DFT results

| crystal | symmetry | method | result |
|---|---|---|---|
| MgSbAs | I212121, #24 | r2SCAN+rVV10 | density ρ 4.56 g/cc; energy above the lowest-energy combination of other phases 110 meV per atom; E_coh per atom 2.89 eV/atom |
| AgTaS2 | R3m | r2SCAN | density ρ 8.08 g/cc; energy above the lowest-energy combination of other phases 69 meV per atom; E_coh per atom 5.03 eV/atom; total density of states (TDOS) at EF 0.09 per eV per atom |